Calculated properties

wurtzite ZnO (P63mc), Cu on Zn's site, charge +1, 2 unpaired electrons, no free-carrier scattering, 1e20 defects/cm³; HSE06 (partly with r²SCAN force constants) + T-matrix and Boltzmann transport (remark: the same calculation in r2SCAN missed its lab check on dopants that give free carriers; leaves out scattering by the defect's spin or reorientation; the change in the bonds probably reaches beyond the atoms calculated; from a small supercell, whose images affect the defect strongly); mean inverse phonon lifetime at 1.5 THz from the defect mass difference alone: 0.00068 ns⁻¹; mean inverse phonon lifetime at 2 THz from the defect mass difference alone: 0.0025 ns⁻¹; mean inverse phonon lifetime at 3 THz from the defect mass difference alone: 0.034 ns⁻¹; mean inverse phonon lifetime at 4 THz from the defect mass difference alone: 0.065 ns⁻¹
aqueous cleavage of the Ge-Ge bond of Ge(OGeH3)2(GeH3)-GeH3 (a cluster model of germanium under its native oxide) by F⁻, 3 further explicit waters, etchant at 1 mol/L, direct path with no adduct; PBE0-D3(BJ)/SMD//B3LYP-D4 (remark: this method missed its lab check; ωB97M-V's barriers for Ge and SiGe are far above those from measured etch rates); overall free-energy barrier ΔG‡ (25 °C, largest climb from the reactants or any earlier minimum): 126.0 kJ/mol; lg(k/s⁻¹) per bond from Eyring theory at 25 °C and c(etchant) = 1 mol/L: -9.3
reaction IrCp(CO)2* → Ir(cyclo[CCHCHCHCH])(CO)2* + H* on Ir(111) precovered with 7.4 O per nm², 1.61 nm² cell; r²SCAN+rVV10//rev-vdW-DF2 (remark: the same calculation in rev-vdW-DF2 missed its lab check on clean surfaces' barriers; the barrier may be far too high, as the path may not begin at the reactant's lowest pose); barrier height from the adsorbed reactant to the transition state: 1.55 eV; transition-state energy relative to the gas-phase reactant: -1.33 eV
gallium dangling bond back-bonded to three nitrogen atoms near the interface of SiO2 on polar GaN faces, 0.7 Å into the GaN from interface 1, the Ga face, (0001), of GaN against SiO2, total charge 0, reaction: among the atoms of Ga-H + H′2, a step that breaks Ga-O, Ga-H and H-H and forms Ga-H and H-H; RPBE (remark: one path at one site in one model; a more direct path may be much lower; the products have a lower arrangement; not checked against measurements); energy of the transition state relative to the final state: 0.21 eV
amorphous Si2N2O with 1.7 NH2, 3.4 OH and 3.4 NH per nm², etch step (*N)(*O)2Si(NH2) + H2O(g) → (*N)(*O)2Si(OH) + NH3(g) (H2O replacing NH2), at the Si that starts bonded to O at 1.63, O at 1.64, N at 1.71 and N at 1.72 Å, whose 1.71 Å bond breaks, 1.18 nm² cell; r²SCAN+rVV10 (remark: its edge-sharing tetrahedra may be unusually reactive; one patch of a glass that a learned potential made; one site of one small amorphous model; the surface is metastable, as it has a lower form); position of the slab's highest occupied electronic level after the step and loss of any gaseous product (vacuum level set to zero): -6.00 eV; lowest unoccupied eigenvalue of the reacted slab, referenced to the vacuum level, with no gas-phase products present: -1.53 eV; change in outward dipole moment per cell after the reaction step and removal of any gaseous product, relative to the surface before the step: -0.26 e Å
amorphous Al2O3 (bare surface), etch step *AlF + HF(g) → *AlF-F + H (on 1 O) (HF splitting its H-F bond; once the site has reacted with 1 HF), at a site with one Al that starts bonded to F at 1.66, O at 1.71, O at 1.79 and O at 1.83 Å, 1.11 nm² cell; HSE06-D3(BJ)//r²SCAN+rVV10 (remark: not checked against measurements; one patch of a glass that a learned potential made); reactant adsorption energy (negative if bound): -0.84 eV; relative energy of the product (separated reactants = 0): -1.10 eV
amorphous GaZnO_x (Ga/Zn = 1/5), O atom (bonded to 4 Zn; 2.61 Å from the defect) at interstitial H (charge -1; as H on metal; nearest metals Zn at 1.6 Å, Zn at 1.8 Å, Zn at 3.1 Å, Zn at 3.2 Å and Ga at 3.3 Å); HSE06 on r²SCAN geometries (remark: such values missed their lab check; a learned potential made the glass; usually not the lowest form at this charge); ¹⁷O QCC (C_Q): -2.03 MHz
amorphous In-Ga-Zn oxide (In:Ga:Zn = 3:2:1), O atom (bonded to 1 In, 1 Ga and 2 Zn; to 1 Ga and 2 Zn without the defect; 3.30 Å from the defect) at interstitial H (charge -1; as a hydroxyl; nearest metals Ga at 2.4 Å, Ga at 2.5 Å, Zn at 2.5 Å, In at 2.7 Å and In at 2.7 Å); r²SCAN (remark: such values missed their lab check; a learned potential made the glass; it may ionize in a larger cell; metals trap two of the electrons, and in HSE06 such forms are almost never as stable as charge +1); ¹⁷O QCC (C_Q): 2.60 MHz; asymmetry parameter η of the electric field gradient tensor: 0.23
H-terminated Si(111) (one H per surface Si atom), etch step (*Si)3Si(CH3) + HCl(g) → (*Si)2SiCl(CH3) + *SiH (HCl breaking the Si-Si back bond), 1.15 nm² cell; r²SCAN+rVV10 (remark: this method missed its lab check on barriers; a lower path may exist); activation barrier relative to the adsorbed reactants: 1.81 eV; energy of the transition state with respect to the infinitely separated reactants: 1.66 eV; backward activation energy E_a,b: 1.43 eV; largest energy rise from any state to a later one on the reaction profile (overall barrier): 1.81 eV
polar orthorhombic (Pca21) HfO2 with In on 6.25% of the cation sites and compensating vacancies on 1.56% of the O sites, (111) film at +2% biaxial strain, one quasi-random Hf30In2O63 cell, uniform polarization reversal with the polar and spacer layers swapping roles; r²SCAN+rVV10; average displacement of the anions with respect to the cations: 0.507 Å; path-averaged Z* per anion: -1.93 e
gaseous Ru(chd)(CO)2, name: dicarbonyl(1,3-cyclohexadiene)ruthenium; binary-encounter-Bethe (BEB) theory on G0W0 levels//ωB97X-D3(BJ) (remark: not checked against measurements); Maxwell-averaged electron ionisation rate coefficient ⟨σv⟩ at T_e = 2 eV: 1.2e-15 m³/s; Maxwell-averaged electron ionisation rate coefficient ⟨σv⟩ at T_e = 3 eV: 7.9e-15 m³/s; Maxwell-averaged electron ionisation rate coefficient ⟨σv⟩ at T_e = 5 eV: 4.3e-14 m³/s; Maxwell-averaged electron ionisation rate coefficient ⟨σv⟩ at T_e = 10 eV: 2e-13 m³/s
otherwise clean α phase of the c(4×4) reconstruction of GaAs(001), reaction C(CH3)3* → H* + CH2C(CH3)2(g) (β-hydride elimination; the group's β H atom goes to a surface Ga atom that is two bonds from its site) at the two atoms of one dimer (Ga-C(CH3)3 and bare As), the dimer is the middle one of its block, 1.28 nm² cell; rev-vdW-DF2//r²SCAN+rVV10 (remark: not checked against measurements); reaction energy including product desorption: 1.61 eV; ΔE(ads. products), pre-desorption reaction energy: 0.74 eV; product desorption energy: 0.87 eV
thermal ALD of ZrSi2 on Si-terminated ZrSi2(021) (axes c < a < b) from Zr(CH3)2Cp2, then Si2H6, doses: 10 Pa for 2 s then 100 Pa for 10 s, with 5 s purges; a mean-field microkinetic model on rev-vdW-DF2 (worse than guessing on published processes) (remark: this model missed its lab check; the model has no sink for the precursor's carbon, so any that stays limits growth; no growth of ZrSi2, with solid SiC favoured; that may be false, as this functional puts deposition too far uphill); net number of Si atoms deposited per unit area per cycle at 100 °C: 0.00 atoms/nm²; net number of Zr atoms deposited per unit area per cycle at 100 °C: 0.00 atoms/nm²; net number of Si atoms deposited per unit area per cycle at 200 °C: 0.00 atoms/nm²; net number of Zr atoms deposited per unit area per cycle at 200 °C: 0.00 atoms/nm²; net number of Si atoms deposited per unit area per cycle at 300 °C: 0.00 atoms/nm²; net number of Zr atoms deposited per unit area per cycle at 300 °C: 0.00 atoms/nm²
Ag (elemental silver) (Fm-3m, No. 225), vacancy-assisted K migration, on Ag's site, paired with a vacancy of Ag; RPBE on r²SCAN geometries (remark: not checked against measurements); barrier to long-range 3D migration: 0.57 eV; maximum saddle-point energy of the dopant-moving jumps, with the lowest dopant–vacancy pair as zero: 0.02 eV; binding energy of the solute–vacancy pair (positive values mean binding): 0.41 eV
amorphous InGaZnO4, In atom (with a share of the trapped electrons; neighbours O at 2.07, 2.20, 2.24 and 2.31 Å; H at 2.30 Å; nearest metal In at 2.80 Å; 1.95 Å from the defect) at an O vacancy with one H 2.3 Å away (charge -1; as H on metal; the missing O was bonded to 3 In and 1 Ga; the metals nearest to the vacant site are In at 1.9 Å, In at 1.9 Å, Ga at 2.1 Å, In at 2.6 Å and Ga at 3.6 Å); r²SCAN (remark: not checked against measurements; a learned potential made the glass; it may ionize in a larger cell; metals trap two of the electrons, and in HSE06 such forms are almost never as stable as charge +1; without the cell's charged background, about 0.2 eV higher per unit of positive charge; with the core hole its sign may differ); initial-state contribution to the In 1s binding energy shift from the average over In atoms in the defect-free film: 0.35 eV; ΔE_B(In 1s, initial state) with respect to the same site in the defect-free cell: 0.32 eV
hydrogenated amorphous silicon carbide (SiC:H) with 42% H (modelled as Si40C44H60), reaction Si-H + H2S → Si-SH + H2 of one molecule with one Si-H bond, at one 1.5 Å bond picked for a low transition state, with the attacked Si bonded to 1 H and 3 C, and the leaving H to 1 Si; r²SCAN+rVV10 (remark: the glass is a bond-switching model); computed band gap at Γ of the host cell before the molecule is added: 2.92 eV; computed Γ-point electronic gap of the cell in the initial state (molecule in place, not yet reacted): 2.94 eV; computed E_g(Γ) at the transition state: 2.82 eV; computed Γ-point band gap of the product supercell: 2.94 eV
4H-SiC (P63mc) with Cd on 2.78% of the C sites (1.3×10²¹ cm⁻³), periodic array of neutral dopants, site beside 4 Si (hexagonal), at the undoped r2SCAN lattice, site symmetry 3m, no spin-orbit coupling; LAK on r²SCAN geometries (remark: not checked against measurements; another form is close in energy, and other methods may prefer it); computed average energy of the third-lowest majority-spin impurity band within the band gap, referenced to the valence band maximum: 2.49 eV; computed bottom of the third-lowest majority-spin impurity band in the gap (above the valence band edge): 2.13 eV; computed top of the third-lowest majority-spin impurity band in the gap (above the valence band edge): 2.73 eV; occupation of the third-lowest majority-spin in-gap impurity band: 30 %; share on Cd of the third-lowest majority-spin impurity band in the gap: 28 %; share on Cd's neighbors of the third-lowest majority-spin impurity band in the gap: 29 %
zinc-blende InP (F-43m), C on P's site next to Sn on In's site, charge 0, C3v symmetry, local vibrational mode: the highest of 2, mainly a stretch of Sn-C; HSE06 at r²SCAN's lattice; ω_harm (64-site cell, 1 k-point): 538 cm-1
excess fluorine atom in a-W4N, mean over cells, most stable site half filled in equilibrium with ideal F2 gas; PBEsol on rescaled r²SCAN geometries (remark: not checked against measurements; a most stable site has a host atom moved to another place, and a lower one may have been missed; the glass itself settled at a site, which makes this unsure; a cell of the glass isn't fully settled; a learned potential made the glass); log₁₀ P (gas pressure P in bar) at 25 °C: -60.1; log₁₀ P (gas pressure P in bar) at 100 °C: -46.2; log₁₀ P (gas pressure P in bar) at 400 °C: -21.8
pristine (-111) facet of m-HfO2, surface Hf atom (bonded to 6 O, and to S of the adsorbate; 1.4 Å below the adsorbate-free surface's top heavy atom) beside intact adsorbed thiophene, coverage 0.76 per nm²; PBEsol ΔSCF on r²SCAN+rVV10 geometries (remark: its lab check passed, but had no case like this; less sure for a transition metal in a compound); E_B(Hf 4f7/2) − E_B(substrate Hf 4f7/2): 0.08 eV
clean InN(10-10), reaction N2H4(g) → N2H3* + H* (dissociative adsorption; N2H3 goes to the In atom and H to the N atom) at two bonded surface atoms (bare In and bare N), 1.61 nm² cell; HSE06-D3(BJ)//r²SCAN+rVV10 (remark: r2SCAN+rVV10 missed its lab check on barriers); activation barrier relative to the adsorbed state: 0.64 eV; E_TS − E(separated reactants): -1.18 eV; ΔE‡_rev: 1.63 eV
ferroelectric orthorhombic (Pca2_1) Hf0.5Zr0.5O2 with 3.12% uncompensated oxygen vacancies (per O site), (111) film at 0% biaxial strain, one quasi-random Hf16Zr16O62 cell, uniform polarization reversal through the tetragonal structure; PBEsol (remark: not checked against measurements); energy barrier for polarization reversal: 63.5 meV per formula unit; total energy change on polarization reversal with the dopant configuration frozen: 0.8 meV per formula unit; half the switched polarization along c: 56.5 μC cm⁻²
gas-phase dissociative ionization e⁻ + GeMe3(NiPr2) → GeMe3 + NiPr2⁺ (rearranged) + 2 e⁻; B2GP-PLYP-D3(BJ)//ωB97X-D3(BJ) (remark: not checked against measurements); thermodynamic energy threshold E_thr at 0 K: 7.76 eV
GaP (gallium(III) phosphide), defect pair of interstitial H and a Zn-for-Ga substitution (H_i–Zn_Ga), charge -1, spin 1/2, about Cs symmetry, nucleus: P with 1 H at 1.51 Å, 3 Ga at 2.34 to 2.58 Å and 1 Zn at 2.42 Å, 2.58 Å from the atom with the most spin; r²SCAN on HSE06 geometries (remark: this charge is never the stable one; the isotropic part lacks core polarization); A_iso(³¹P): 361 MHz; ³¹P dipolar HFC A_dip (A∥ = A_iso + 2A_dip): -23.5 MHz
gas-phase dissociative ionization e⁻ + Mg(NH2)(NHtBu) → Mg(NHtBu)⁺ (rearranged) + NH2 + 2 e⁻; CCSD(T)//ωB97X-D3(BJ) (remark: not checked against measurements); thermodynamic energy threshold E_thr at 0 K: 10.23 eV
amorphous GaZnO_x (Ga/Zn = 5/1), Ga atom (neighbours O at 1.78, 1.85, 1.86 and 1.88 Å; nearest metal Ga at 3.05 Å; 2.3 Å from the defect) at an O vacancy with two H 3.8 and 4.0 Å away (charge +1; as unbonded H and H on metal; the missing O was bonded to 3 Ga; the metals nearest to the vacant site are Ga at 1.7 Å, Ga at 2.1 Å, Ga at 2.5 Å, Ga at 3.0 Å and Ga at 3.4 Å); HSE06 on r²SCAN geometries (remark: a learned potential made the glass; this method's Ga and In couplings were 30 to 70% too small in two measured radicals; the isotropic part lacks core polarization; this form is never the stable one in HSE06); isotropic average Tr(A)/3 of the ⁶⁹Ga hyperfine tensor: -105 MHz; smallest-magnitude principal value of the ⁶⁹Ga hyperfine tensor: -100 MHz; principal ⁶⁹Ga HFCC (middle in magnitude): -107 MHz; ⁶⁹Ga hyperfine coupling A_zz (largest-magnitude principal value): -109 MHz
amorphous mixed oxide of indium, gallium and zinc in the atomic proportions 1:4:1, Ga atom (bonded to 6 O; 3.79 Å from the defect) at an O vacancy (charge +2; the missing O was bonded to 3 In and 1 Ga; nearest metals In at 2.4 Å, In at 2.5 Å, In at 2.5 Å, Ga at 2.5 Å and Ga at 3.2 Å); LAK on r²SCAN geometries (remark: such values missed their lab check; a learned potential made the glass; includes a lasting rearrangement of the glass); C_Q(⁷¹Ga): -6.5 MHz
the gas-phase dissociation Fe(OAc)3⁺ → Fe(OAc)2⁺ + OAc; ωB97M-V//ωB97X-D3(BJ) (remark: not checked against measurements); E_diss at 0 K: 1.76 eV
intermediate of the gas-phase insertion Ru(CH3)Cp(CO)2 + SiF2 → Ru(SiF2CH3)Cp(CO)2, singlet, with both the old and the new bonds; ωB97X-V; scissile Ru–C bond distance: 2.56 Å; bond order (Mayer) of the Ru–C bond broken on going from reactants to products: 0.23; Ru–Si distance (bond formed in the reaction): 2.28 Å; MBO of the Ru–Si bond that forms in the reaction: 1.01; Si–C distance (bond formed in the reaction): 1.91 Å; MBO of the Si–C bond that forms in the reaction: 0.94
clean Ni(111) single-crystal surface, ordered monolayer of the carboxylic acid C13H10O2 (R-COOH → RCOO* + ½ H2, R = biphenyl-4-yl), 3.21 molecules per nm², 1 per cell; rev-vdW-DF2 (remark: this kind of calculation missed its lab check; such changes were mostly too negative); change in work function after coating (Δφ): -1.28 eV
C_O + H near the interface of amorphous Al2O3 on amorphous In3GaZn2O8, 2.3 Å into the amorphous In3GaZn2O8 from interface 1; HSE06 (remark: one site in one model; its depth differs with its charge); total spin magnetisation in charge state +1: 0.00 μ_B
amorphous Ga2O3, O atom (bonded to 4 Ga at 1.95 to 2.10 Å), defect-free, quenched sample 7; HSE06 on r²SCAN geometries (remark: such values missed their lab check; a learned potential made the glass); ¹⁷O QCC (C_Q): 1.61 MHz